Relaxed structures from a DFT study of these cases:
- an O vacancy with added F near the interface of amorphous Al2O3 on SnO(001)
- an O vacancy near the interface of amorphous Al2O3 on SnO(001)

They can include metastable forms and reference structures, such as a clean host or a free molecule. Learned potentials proposed many of the starting structures, and made any amorphous part.

A periodic cell (Al50O122Sn48), relaxed in r2SCAN+rVV10:
220
Lattice="10.7281 0 0 0 10.7281 0 0 0 28.4067" pbc="T T T"
Sn 7.152 2.041 1.647
Sn 10.014 4.822 1.63
Sn 7.173 7.461 1.629
Sn 1.822 2.101 1.712
Sn 4.573 4.701 1.651
Sn 9.753 10.192 1.653
Sn 1.842 7.524 1.879
Sn 4.324 10.064 1.857
O 8.62 3.452 2.673
O 8.631 6.14 2.748
O 5.714 0.662 2.81
O 0.367 0.824 2.82
O 5.944 6.03 2.803
O 3.257 6.108 2.789
O 5.739 8.706 2.841
O 0.37 8.886 2.845
O 8.387 0.792 2.933
O 5.935 3.343 2.896
O 3.252 3.417 2.899
O 0.565 3.503 2.912
O 0.589 6.194 2.933
O 8.427 8.822 2.851
O 3.026 0.747 2.986
O 3.046 8.756 3.166
Sn 7.304 4.741 3.911
Sn 4.515 2.068 4.038
Sn 9.83 2.152 3.966
Sn 1.916 4.772 4.028
Sn 4.558 7.347 4.043
Sn 9.819 7.492 3.98
Sn 7.098 10.118 4.001
Sn 1.649 10.2 4.094
Sn 7.214 2.016 6.493
Sn 1.855 2.055 6.499
Sn 4.621 4.697 6.494
Sn 9.982 4.726 6.482
Sn 1.86 7.419 6.495
Sn 7.224 7.386 6.49
Sn 4.457 10.066 6.502
Sn 9.813 10.088 6.496
O 0.444 0.714 7.598
O 5.804 0.661 7.617
O 3.268 3.377 7.634
O 8.637 3.365 7.589
O 3.272 6.06 7.592
O 8.635 6.051 7.611
O 5.813 8.713 7.614
O 0.44 8.762 7.619
O 3.124 0.699 7.676
O 8.483 0.687 7.703
O 5.952 3.345 7.697
O 0.583 3.398 7.693
O 5.957 6.028 7.677
O 0.595 6.08 7.674
O 3.132 8.739 7.713
O 8.496 8.726 7.689
Sn 4.542 2.016 8.794
Sn 9.902 2.034 8.78
Sn 1.94 4.731 8.781
Sn 7.31 4.695 8.781
Sn 4.547 7.378 8.785
Sn 9.908 7.396 8.784
Sn 1.776 10.092 8.788
Sn 7.141 10.058 8.796
Sn 1.91 1.963 11.236
Sn 10.013 4.574 11.207
Sn 4.721 4.672 11.244
Sn 1.956 7.394 11.213
Sn 7.25 1.946 11.325
Sn 7.207 7.348 11.278
Sn 9.84 10.048 11.274
Sn 4.506 10.058 11.33
O 3.346 3.338 12.299
O 8.682 5.948 12.309
O 0.656 5.996 12.318
O 3.345 6.05 12.303
O 0.474 0.637 12.351
O 0.647 3.302 12.437
O 8.699 3.268 12.406
O 0.47 8.682 12.384
O 5.843 8.693 12.441
O 5.841 0.644 12.479
O 8.52 0.586 12.515
O 3.149 0.676 12.49
O 6.014 3.336 12.493
O 6.009 6.012 12.51
O 8.533 8.612 12.508
O 3.154 8.714 12.511
Sn 9.962 7.27 13.347
Sn 2.035 4.659 13.448
Sn 4.557 2.026 13.635
Sn 9.981 1.974 13.602
Sn 7.367 4.643 13.607
Sn 4.559 7.339 13.61
Sn 1.799 10.058 13.603
Sn 7.179 10.007 13.66
O 10.524 4.751 15.502
Al 10.431 6.693 15.917
O 1.613 6.418 16.178
Al 1.361 4.684 16.416
O 10.527 8.33 16.459
O 2.409 3.399 16.679
Al 9.527 4.4 16.942
O 8.903 6.049 16.889
Al 2.446 7.616 17.222
O 0.825 0.906 17.276
O 8.73 2.881 17.296
Al 2.131 10.129 17.379
O 8.878 10.718 17.413
O 3.383 0.692 17.53
Al 2.221 2.036 17.649
O 5.88 3.849 17.707
Al 9.72 9.169 17.682
Al 9.849 1.409 17.752
O 0.274 4.659 17.944
O 8.198 8.439 18.108
O 5.763 9.5 18.146
Al 7.165 2.872 18.343
O 3.95 7.104 18.267
Al 7.368 10.158 18.346
Al 8.207 6.736 18.365
O 6.508 6.517 18.715
O 1.558 7.072 18.719
O 6.883 1.218 18.829
Al 5.447 7.973 18.842
Al 5.844 4.909 19.078
O 10.551 9.248 19.229
O 2.47 9.76 19.208
Al 3.493 0.48 19.319
Al 0.384 5.791 19.344
O 9.964 1.857 19.367
O 2.474 2.05 19.446
O 9.305 6.029 19.575
Al 3.115 6.211 19.628
O 7.177 3.975 19.833
Al 1.37 8.486 19.993
O 1.875 4.922 20.099
O 7.839 10.092 20.136
O 4.518 5.231 20.255
O 4.691 0.586 20.561
Al 6.593 0.736 20.552
Al 2.129 3.243 20.732
O 5.635 8.309 20.653
O 0.405 6.984 20.811
Al 9.822 9.671 20.816
O 2.887 7.431 20.941
Al 10.02 2.086 21.011
Al 9.333 6.477 21.392
O 0.903 9.441 21.432
O 6.319 2.239 21.516
O 8.885 8.253 21.483
Al 7.179 8.93 21.526
Al 7.278 3.823 21.644
O 0.7 2.912 21.668
O 3.647 3.136 21.672
O 9.836 0.485 21.766
Al 4.365 7.914 21.84
Al 4.658 1.731 21.944
O 8.893 3.135 21.875
O 7.757 5.684 21.918
Al 4.288 4.807 22.141
Al 1.324 6.246 22.16
O 6.71 10.569 22.175
O 10.471 5.421 22.472
O 4.87 6.451 22.637
O 2.576 5.156 22.855
Al 1.823 9.234 22.873
O 3.64 9.169 22.893
O 5.918 4.288 23.026
Al 10.076 3.776 23.08
Al 6.597 6.266 23.138
O 6.774 8.147 23.086
O 1.4 7.579 23.367
Al 10.391 0.523 23.459
O 4.303 0.997 23.512
Al 7.308 0.522 23.645
O 1.195 10.498 23.903
O 10.4 2.185 23.998
O 8.886 10.589 24.13
O 7.2 2.185 24.151
Al 4.544 9.888 24.287
O 8.995 4.283 24.434
O 3.898 3.542 24.642
Al 2.564 4.686 24.605
Al 5.761 3.26 24.689
O 7.023 6.529 24.849
O 6.311 10.289 24.824
Al 6.812 8.347 24.893
Al 3.635 1.714 25.078
Al 1.358 7.266 25.077
O 0.953 4.183 25.151
O 4.992 8.298 25.194
Al 8.271 2.874 25.502
O 2.812 6.263 25.461
Al 0.384 2.409 25.647
O 10.578 6.586 25.607
O 3.496 10.508 25.593
O 2.004 1.731 25.712
Al 9.97 4.911 25.782
Al 1.568 10.626 25.834
O 5.193 1.915 25.882
O 6.854 3.922 25.947
O 1.329 8.79 25.857
Al 9.023 10.496 25.927
O 8.37 8.763 26.037
O 10.598 0.504 26.102
Al 4.225 7.109 26.298
Al 6.222 0.622 26.408
O 7.925 1.083 26.416
Al 6.952 5.617 26.361
O 9.764 3.218 26.528
Al 9.467 7.46 26.75
O 8.632 5.882 26.921
O 5.459 6.165 27.023
O 3.336 8.145 27.432
Al 3.796 9.891 27.352
O 5.446 10.367 27.564
Al 1.5 8.611 27.664
O 2.063 10.323 27.697
O 10.559 8.098 27.947

A periodic cell (Al50O122Sn48, charge +1, net moment 1 μB), relaxed in HSE06+D3(BJ):
220
Lattice="10.7281 0 0 0 10.7281 0 0 0 28.4067" pbc="T T T"
Sn 7.144 1.977 1.742
Sn 4.58 4.657 1.728
Sn 9.985 4.738 1.716
Sn 7.183 7.382 1.717
Sn 9.734 10.128 1.746
Sn 1.795 2.06 1.782
Sn 1.837 7.491 1.895
Sn 4.322 10.034 1.911
O 8.602 3.366 2.776
O 3.258 6.085 2.824
O 8.635 6.052 2.847
O 5.693 0.607 2.894
O 0.348 0.765 2.884
O 3.24 3.386 2.949
O 5.949 5.976 2.894
O 0.6 6.144 2.945
O 5.728 8.657 2.866
O 8.422 8.735 2.939
O 0.369 8.823 2.899
O 3.013 0.706 3.027
O 8.373 0.703 3.012
O 5.921 3.288 2.97
O 0.545 3.449 2.998
O 3.049 8.732 3.174
Sn 9.821 2.078 4.049
Sn 7.29 4.672 4.003
Sn 9.838 7.416 4.041
Sn 4.491 2.023 4.096
Sn 1.91 4.741 4.068
Sn 4.544 7.311 4.079
Sn 7.08 10.041 4.067
Sn 1.651 10.142 4.136
Sn 1.83 1.973 6.563
Sn 7.194 1.953 6.558
Sn 4.61 4.641 6.555
Sn 9.972 4.642 6.55
Sn 1.86 7.337 6.555
Sn 7.227 7.321 6.552
Sn 4.446 10.008 6.561
Sn 9.804 10.004 6.56
O 0.423 0.62 7.669
O 3.098 0.629 7.741
O 5.781 0.608 7.685
O 8.462 0.611 7.748
O 3.249 3.308 7.669
O 8.616 3.289 7.659
O 0.599 5.987 7.729
O 3.275 5.99 7.671
O 5.958 5.978 7.735
O 8.637 5.974 7.672
O 0.439 8.669 7.668
O 5.812 8.66 7.659
O 0.561 3.303 7.76
O 5.932 3.294 7.752
O 3.134 8.668 7.761
O 8.495 8.65 7.758
Sn 9.88 1.948 8.829
Sn 4.517 1.958 8.837
Sn 1.932 4.643 8.828
Sn 7.297 4.632 8.829
Sn 4.55 7.321 8.827
Sn 9.911 7.312 8.832
Sn 1.768 10.003 8.834
Sn 7.131 9.992 8.838
Sn 1.88 1.837 11.316
Sn 7.221 1.903 11.345
Sn 10.005 4.472 11.272
Sn 4.684 4.597 11.3
Sn 1.96 7.244 11.275
Sn 7.213 7.295 11.32
Sn 9.844 9.958 11.33
Sn 4.495 9.997 11.354
O 3.311 3.224 12.337
O 8.66 3.203 12.447
O 0.649 5.863 12.431
O 3.332 5.927 12.434
O 8.691 5.885 12.371
O 0.485 8.535 12.42
O 0.457 0.483 12.477
O 8.482 0.51 12.508
O 5.815 0.609 12.507
O 0.613 3.167 12.501
O 5.982 3.303 12.533
O 6.008 5.985 12.543
O 3.173 8.604 12.5
O 5.86 8.666 12.459
O 3.123 0.556 12.584
O 8.552 8.54 12.596
Sn 9.964 7.18 13.367
Sn 2.016 4.506 13.532
Sn 7.34 4.582 13.637
Sn 4.573 7.282 13.639
Sn 1.819 9.908 13.643
Sn 9.927 1.879 13.66
Sn 4.544 1.955 13.681
Sn 7.154 9.972 13.66
O 10.532 4.619 15.64
Al 10.44 6.563 15.898
O 1.562 6.318 16.134
Al 1.393 4.577 16.566
O 0.131 8.249 16.691
O 8.956 6.078 16.916
O 2.586 3.514 17.063
Al 9.549 4.401 17.089
Al 1.901 7.759 17.056
O 3.434 0.723 17.164
O 8.874 0.041 17.321
O 0.57 1.585 17.28
Al 2.248 1.92 17.621
O 8.668 2.969 17.57
Al 3.871 9.893 17.595
O 5.848 3.978 17.705
Al 9.837 9.288 17.664
Al 9.722 1.509 17.875
O 8.262 8.536 17.971
O 5.612 9.45 17.971
O 0.269 4.73 18.075
Al 7.322 10.231 18.181
Al 7.019 2.92 18.373
Al 8.305 6.838 18.362
O 4.099 7.092 18.367
O 6.688 1.211 18.71
O 1.608 7.17 18.711
O 6.65 6.591 18.793
Al 5.508 7.921 18.928
O 2.81 9.582 18.982
Al 5.848 5.016 19.077
O 10.634 9.422 19.255
Al 0.438 5.914 19.399
O 2.305 1.859 19.536
O 9.559 1.228 19.593
O 9.394 6.211 19.594
Al 3.191 6.272 19.619
O 7.142 4.026 19.834
Al 1.465 8.596 19.953
O 7.642 10.104 19.97
Al 2.877 0.252 20.09
O 1.907 5.048 20.135
O 4.56 5.269 20.291
Al 6.399 0.753 20.476
Al 9.471 10.077 20.475
Al 2.112 3.298 20.633
O 4.512 0.567 20.678
O 5.657 8.395 20.659
O 0.483 7.273 20.826
O 2.954 7.431 20.992
Al 9.987 2.004 21.06
O 1.836 9.954 21.166
O 8.887 8.461 21.327
O 6.239 2.273 21.408
O 0.611 3.022 21.448
Al 9.377 6.678 21.377
Al 7.183 8.993 21.532
O 3.582 3.201 21.642
Al 7.262 3.847 21.618
O 10.049 0.388 21.826
O 8.865 3.123 21.826
O 7.839 5.785 21.9
Al 4.436 7.934 21.881
Al 4.616 1.827 21.963
Al 4.31 4.862 22.127
Al 1.449 6.401 22.082
O 6.812 10.662 22.098
O 10.561 5.54 22.319
O 4.96 6.482 22.649
Al 2.066 9.411 22.818
Al 10.11 3.879 22.919
O 2.629 5.278 22.854
O 5.96 4.307 22.955
O 3.833 9.201 22.959
Al 6.683 6.335 23.119
O 6.833 8.221 23.076
O 1.471 7.789 23.256
O 4.342 1.092 23.528
Al 7.336 0.602 23.606
Al 10.479 0.558 23.553
O 10.545 2.292 23.845
O 1.334 10.582 23.847
O 7.246 2.268 24.087
O 8.901 10.683 24.089
O 9.084 4.363 24.309
Al 4.636 9.954 24.362
O 3.957 3.641 24.61
Al 2.639 4.809 24.591
Al 5.811 3.332 24.652
O 7.096 6.606 24.817
O 6.373 10.383 24.805
Al 6.889 8.415 24.887
Al 1.423 7.404 24.97
Al 3.694 1.806 25.082
O 1.041 4.293 25.131
O 5.099 8.386 25.245
Al 8.335 2.97 25.41
O 2.872 6.402 25.403
O 10.633 6.694 25.446
Al 0.469 2.541 25.518
O 3.569 10.606 25.616
O 2.058 1.818 25.69
Al 10.043 5.006 25.668
O 1.415 8.885 25.81
Al 1.647 10.709 25.811
O 10.643 0.567 25.891
O 5.258 2.021 25.862
O 6.934 4.013 25.862
Al 9.043 10.578 25.873
O 8.434 8.838 25.986
Al 7.024 5.692 26.326
Al 4.288 7.195 26.304
Al 6.275 0.729 26.413
O 7.979 1.171 26.381
O 9.827 3.293 26.397
Al 9.557 7.528 26.654
O 8.732 5.949 26.819
O 5.519 6.211 26.977
O 3.393 8.229 27.432
Al 3.844 9.985 27.4
Al 1.565 8.672 27.616
O 5.486 10.492 27.565
O 2.091 10.396 27.67
O 10.643 8.129 27.855

A periodic cell (Al50O122Sn48), relaxed in HSE06+D3(BJ):
220
Lattice="10.7281 0 0 0 10.7281 0 0 0 28.4067" pbc="T T T"
Sn 7.132 2.012 1.685
Sn 1.789 2.089 1.734
Sn 4.568 4.686 1.675
Sn 9.987 4.79 1.663
Sn 7.179 7.43 1.665
Sn 9.738 10.164 1.69
Sn 1.843 7.524 1.881
Sn 4.322 10.053 1.873
O 8.593 3.418 2.708
O 0.341 0.809 2.843
O 5.946 6.005 2.829
O 3.257 6.108 2.791
O 8.633 6.103 2.796
O 5.734 8.684 2.846
O 5.688 0.638 2.853
O 5.91 3.319 2.923
O 3.228 3.411 2.906
O 0.537 3.49 2.947
O 0.598 6.187 2.92
O 8.426 8.787 2.892
O 0.372 8.868 2.862
O 3.003 0.735 2.983
O 8.364 0.755 2.96
O 3.047 8.753 3.166
Sn 7.285 4.711 3.941
Sn 4.484 2.053 4.049
Sn 9.807 2.125 3.991
Sn 1.903 4.767 4.028
Sn 4.548 7.334 4.045
Sn 9.83 7.463 3.998
Sn 7.083 10.086 4.024
Sn 1.644 10.184 4.099
Sn 1.812 2.026 6.501
Sn 7.176 1.993 6.493
Sn 4.595 4.672 6.494
Sn 9.958 4.7 6.486
Sn 1.846 7.389 6.495
Sn 7.213 7.361 6.491
Sn 4.428 10.038 6.5
Sn 9.787 10.061 6.499
O 5.762 0.636 7.612
O 0.401 0.685 7.603
O 3.232 3.347 7.616
O 8.599 3.341 7.581
O 3.262 6.029 7.595
O 8.624 6.026 7.612
O 0.423 8.732 7.603
O 5.795 8.686 7.599
O 3.078 0.666 7.662
O 8.442 0.662 7.688
O 5.916 3.32 7.694
O 0.545 3.367 7.694
O 0.585 6.049 7.665
O 5.946 6.004 7.663
O 3.116 8.708 7.712
O 8.478 8.702 7.688
Sn 4.5 1.988 8.776
Sn 9.86 2.007 8.766
Sn 1.915 4.698 8.768
Sn 7.282 4.67 8.766
Sn 4.534 7.351 8.768
Sn 9.895 7.369 8.772
Sn 7.111 10.034 8.778
Sn 1.749 10.058 8.773
Sn 1.844 1.913 11.215
Sn 4.672 4.627 11.217
Sn 9.982 4.551 11.202
Sn 1.93 7.322 11.205
Sn 7.199 7.327 11.249
Sn 7.193 1.935 11.275
Sn 4.455 10.014 11.273
Sn 9.798 10.016 11.254
O 0.412 0.583 12.347
O 3.293 3.272 12.257
O 8.68 5.941 12.311
O 3.32 5.978 12.303
O 0.437 8.624 12.346
O 3.082 0.611 12.446
O 5.77 0.621 12.408
O 8.439 0.558 12.443
O 0.594 3.258 12.412
O 8.636 3.258 12.354
O 0.633 5.959 12.35
O 5.998 5.986 12.44
O 5.826 8.675 12.372
O 5.955 3.307 12.472
O 8.514 8.589 12.519
O 3.132 8.654 12.458
Sn 9.941 7.25 13.325
Sn 2 4.586 13.444
Sn 4.502 1.976 13.579
Sn 9.91 1.95 13.578
Sn 7.319 4.615 13.568
Sn 4.549 7.301 13.563
Sn 1.766 10 13.561
Sn 7.114 10 13.589
O 10.495 4.657 15.524
Al 10.404 6.606 15.879
O 1.52 6.345 16.065
Al 1.36 4.598 16.443
O 0.056 8.239 16.684
O 2.496 3.397 16.768
O 8.93 6.071 16.869
Al 9.518 4.395 16.978
Al 1.872 7.806 17.002
O 0.517 1.455 17.187
O 8.581 2.975 17.32
O 8.833 0.013 17.374
Al 2.124 1.935 17.582
Al 3.68 9.543 17.592
O 3.39 0.608 17.657
Al 9.802 9.276 17.73
Al 9.652 1.539 17.786
O 5.807 3.941 17.752
O 0.27 4.687 17.96
O 8.242 8.487 17.98
O 5.535 9.354 17.972
Al 7.268 10.174 18.228
Al 7.049 2.906 18.364
Al 8.311 6.794 18.355
O 4.204 6.909 18.483
O 6.694 1.202 18.699
O 1.652 7.08 18.673
O 6.693 6.545 18.868
Al 5.54 7.876 18.994
Al 5.836 4.995 19.115
O 10.695 9.32 19.247
Al 0.453 5.831 19.335
O 2.901 9.523 19.308
Al 3.302 0.521 19.466
O 9.466 1.748 19.454
O 2.296 1.99 19.47
O 9.391 6.098 19.561
Al 3.209 6.142 19.662
O 7.159 3.992 19.839
Al 1.578 8.438 19.972
O 7.455 9.99 19.973
O 1.898 4.935 20.105
O 4.568 5.155 20.388
Al 6.487 0.73 20.478
O 4.603 0.615 20.603
Al 2.09 3.248 20.725
O 5.643 8.292 20.734
O 0.471 7.06 20.79
Al 10.149 9.608 20.914
Al 9.922 2.055 21.013
O 2.912 7.312 21.031
Al 9.382 6.522 21.368
O 8.964 8.348 21.425
O 1.169 9.472 21.392
O 6.279 2.245 21.456
Al 7.219 8.99 21.499
O 0.601 2.954 21.561
Al 7.258 3.817 21.625
O 3.572 3.114 21.714
O 9.983 0.435 21.776
O 8.844 3.103 21.933
O 7.816 5.718 21.91
Al 4.392 7.864 21.897
Al 4.648 1.762 21.963
Al 1.412 6.286 22.124
O 6.823 10.637 22.142
Al 4.313 4.785 22.194
O 10.529 5.456 22.409
O 4.927 6.436 22.722
O 2.604 5.171 22.893
Al 1.939 9.248 22.915
O 3.727 9.155 22.933
Al 10.094 3.809 23.009
O 5.958 4.259 23.012
Al 6.673 6.315 23.125
O 6.875 8.186 23.072
O 1.441 7.61 23.36
Al 10.478 0.573 23.49
O 4.36 1.009 23.529
Al 7.368 0.566 23.628
O 1.272 10.52 23.891
O 10.53 2.249 23.955
O 8.95 10.659 24.116
O 7.257 2.214 24.158
Al 4.623 9.916 24.304
O 9.085 4.312 24.415
O 3.959 3.568 24.642
Al 2.628 4.719 24.636
Al 5.821 3.281 24.682
O 7.099 6.568 24.832
O 6.384 10.324 24.81
Al 6.894 8.382 24.874
Al 3.7 1.738 25.083
Al 1.428 7.288 25.066
O 1.045 4.221 25.239
O 5.085 8.338 25.208
Al 8.332 2.919 25.482
O 2.888 6.306 25.461
Al 0.46 2.457 25.626
O 10.645 6.612 25.578
O 3.564 10.534 25.598
O 2.07 1.752 25.708
Al 10.05 4.934 25.767
O 1.414 8.815 25.837
Al 1.635 10.654 25.829
O 5.256 1.949 25.881
O 6.918 3.964 25.923
Al 9.076 10.537 25.903
O 10.66 0.533 26.049
O 8.448 8.799 26.005
Al 7.024 5.656 26.338
Al 4.303 7.148 26.296
Al 6.282 0.653 26.402
O 7.983 1.106 26.421
O 9.818 3.235 26.503
Al 9.542 7.49 26.712
O 8.705 5.917 26.896
O 5.535 6.196 27.009
O 3.404 8.174 27.433
Al 3.856 9.921 27.353
Al 1.569 8.634 27.644
O 5.495 10.418 27.565
O 2.119 10.346 27.684
O 10.63 8.123 27.908

A periodic cell (Al50O122Sn48, charge +2), relaxed in HSE06+D3(BJ):
220
Lattice="10.7281 0 0 0 10.7281 0 0 0 28.4067" pbc="T T T"
Sn 7.209 1.908 1.813
Sn 1.86 1.956 1.835
Sn 4.591 4.575 1.805
Sn 9.987 4.673 1.791
Sn 7.221 7.311 1.798
Sn 9.834 10.049 1.804
Sn 1.881 7.371 1.931
Sn 4.435 9.932 1.935
O 8.625 3.314 2.909
O 5.801 0.53 2.978
O 0.452 0.676 2.995
O 5.941 3.215 3.038
O 3.262 3.276 3.044
O 0.568 3.36 3.038
O 5.951 5.901 2.97
O 3.268 5.957 2.961
O 8.634 5.994 2.962
O 0.6 6.051 3.034
O 5.822 8.58 3.008
O 0.452 8.735 2.985
O 8.507 8.679 3.001
O 3.117 0.6 3.084
O 8.475 0.648 3.087
O 3.127 8.616 3.218
Sn 4.546 1.923 4.15
Sn 9.891 2 4.117
Sn 1.92 4.637 4.135
Sn 7.294 4.605 4.083
Sn 9.891 7.349 4.11
Sn 7.176 9.977 4.135
Sn 4.574 7.233 4.158
Sn 1.76 10.036 4.185
Sn 1.89 1.893 6.59
Sn 7.251 1.886 6.585
Sn 4.611 4.563 6.581
Sn 9.973 4.58 6.573
Sn 1.9 7.263 6.582
Sn 7.265 7.257 6.578
Sn 4.544 9.934 6.594
Sn 9.904 9.945 6.588
O 3.2 0.546 7.747
O 5.881 0.538 7.727
O 0.521 0.556 7.722
O 8.56 0.553 7.749
O 0.578 3.239 7.738
O 3.265 3.225 7.722
O 5.948 3.22 7.747
O 8.63 3.232 7.704
O 0.596 5.919 7.735
O 3.276 5.909 7.707
O 5.957 5.902 7.73
O 8.636 5.917 7.708
O 0.523 8.606 7.712
O 5.894 8.588 7.717
O 8.576 8.596 7.749
O 3.214 8.591 7.758
Sn 4.575 1.883 8.877
Sn 9.938 1.893 8.864
Sn 1.932 4.572 8.86
Sn 7.298 4.567 8.86
Sn 4.587 7.242 8.865
Sn 9.949 7.253 8.863
Sn 1.864 9.933 8.875
Sn 7.229 9.929 8.877
Sn 1.923 1.795 11.341
Sn 10.031 4.446 11.272
Sn 4.697 4.522 11.309
Sn 2.001 7.226 11.296
Sn 7.266 7.225 11.317
Sn 9.92 9.914 11.339
Sn 7.261 1.827 11.356
Sn 4.545 9.918 11.394
O 3.332 3.169 12.357
O 8.681 3.155 12.412
O 0.678 5.837 12.365
O 8.72 5.842 12.353
O 3.365 5.878 12.392
O 0.542 8.51 12.402
O 0.508 0.481 12.455
O 5.878 0.52 12.502
O 8.544 0.46 12.488
O 0.634 3.152 12.468
O 6.005 3.212 12.499
O 6.041 5.881 12.474
O 3.234 8.546 12.534
O 8.612 8.498 12.519
O 5.92 8.57 12.458
O 3.19 0.503 12.554
Sn 10.013 7.14 13.399
Sn 2.021 4.495 13.555
Sn 7.369 4.52 13.625
Sn 4.582 1.885 13.697
Sn 9.971 1.851 13.662
Sn 4.62 7.192 13.653
Sn 1.86 9.874 13.713
Sn 7.235 9.889 13.663
O 10.569 4.7 15.648
Al 10.51 6.676 16.003
O 1.648 6.359 16.223
O 10.573 8.341 16.486
Al 1.369 4.636 16.653
O 8.915 6.109 16.894
O 3.316 0.766 17.096
O 2.581 3.567 17.069
Al 9.521 4.454 17.066
O 0.484 1.738 17.223
Al 2.616 7.552 17.156
O 8.768 0.103 17.275
Al 3.703 9.874 17.404
O 8.6 3.029 17.506
Al 2.181 1.971 17.601
Al 9.719 9.321 17.572
O 5.782 4.029 17.671
Al 9.641 1.56 17.82
O 5.529 9.499 17.94
O 8.143 8.595 17.98
O 0.218 4.781 18.095
Al 7.22 10.274 18.158
Al 6.962 2.973 18.332
Al 8.234 6.89 18.321
O 4.039 6.985 18.315
O 6.62 1.274 18.686
O 6.567 6.635 18.744
O 1.622 7.205 18.683
Al 5.432 7.98 18.871
O 2.797 9.619 18.965
Al 5.79 5.058 19.051
O 10.546 9.479 19.169
Al 0.395 6.01 19.376
O 9.495 1.292 19.54
O 2.247 1.901 19.517
O 9.339 6.287 19.561
Al 3.129 6.264 19.675
O 7.095 4.077 19.796
Al 1.381 8.689 19.823
Al 2.857 0.287 20.038
O 7.569 10.174 19.956
O 1.836 5.08 20.154
O 4.524 5.291 20.302
Al 6.34 0.815 20.448
Al 9.403 10.128 20.409
Al 2.053 3.325 20.631
O 5.594 8.414 20.623
O 4.469 0.625 20.668
O 0.448 7.35 20.774
Al 9.918 2.066 21.004
O 2.934 7.423 21.019
O 1.77 10.002 21.11
Al 9.327 6.744 21.337
O 8.828 8.522 21.295
O 6.194 2.332 21.394
O 0.548 3.057 21.45
Al 7.121 9.049 21.492
O 3.52 3.243 21.65
Al 7.211 3.907 21.58
O 9.971 0.447 21.769
O 8.811 3.18 21.801
Al 4.571 1.878 21.941
O 7.791 5.839 21.876
Al 4.402 7.963 21.876
Al 1.416 6.463 22.033
Al 4.263 4.903 22.136
O 6.741 10.712 22.088
O 10.516 5.606 22.28
O 4.919 6.52 22.671
Al 2.008 9.46 22.752
Al 10.069 3.936 22.872
O 5.924 4.348 22.949
O 2.575 5.328 22.851
O 3.78 9.249 22.93
Al 6.648 6.389 23.103
O 6.773 8.28 23.053
O 1.417 7.845 23.223
Al 10.428 0.619 23.47
O 4.313 1.141 23.513
Al 7.302 0.655 23.577
O 10.485 2.34 23.84
O 1.27 10.63 23.805
O 8.873 0.017 24.072
O 7.216 2.313 24.087
O 9.062 4.428 24.288
Al 4.602 10.023 24.299
Al 5.782 3.388 24.63
O 3.922 3.7 24.599
Al 2.596 4.862 24.575
O 7.066 6.674 24.805
O 6.341 10.435 24.792
Al 1.392 7.459 24.924
Al 6.853 8.479 24.863
Al 3.659 1.876 25.05
O 1.01 4.34 25.145
O 5.059 8.459 25.25
Al 8.309 3.042 25.374
O 2.838 6.461 25.387
O 10.614 6.75 25.447
Al 0.422 2.584 25.503
Al 10.026 5.058 25.645
O 3.519 10.646 25.564
Al 1.598 0.043 25.742
O 2.022 1.865 25.655
O 5.218 2.075 25.847
O 6.903 4.076 25.845
O 1.369 8.946 25.772
O 10.614 0.625 25.932
Al 9.014 10.644 25.851
O 8.421 8.898 25.989
Al 7 5.755 26.307
Al 4.259 7.236 26.279
Al 6.234 0.777 26.389
O 7.936 1.208 26.398
O 9.785 3.352 26.388
Al 9.546 7.585 26.646
O 8.704 6.015 26.825
O 5.498 6.277 26.984
Al 3.81 10.018 27.281
O 3.348 8.267 27.423
Al 1.539 8.738 27.543
O 5.411 10.581 27.574
O 2.088 10.439 27.664
O 10.655 8.151 27.878
